{"compound": "conversion of HF + Nb(O)(OH)2(ONb(O)(OH)2) to Nb(O)F(OH)2 + Nb(O)(OH)3 in water", "system": "1 M undissociated species in pure water, implicit solvent only", "method": "PBE0-D3(BJ)/SMD//B3LYP-D4", "remark": "checked against only a few measurements; the continuum hydrates HF too weakly", "Gibbs energy of reaction at 25 °C [kJ/mol]": -27.1}
{"compound": "conversion of HF and GeH(GeH3)2(SiH3) to GeHF(GeH3)(SiH3) and GeH4 in an aqueous medium", "system": "1 M undissociated species in pure water, implicit solvent only", "method": "LC-ωPBE-D3(BJ)/SMD//B3LYP-D4", "remark": "checked against only a few measurements; the continuum hydrates HF too weakly", "Gibbs energy of reaction at 25 °C [kJ/mol]": -7.9}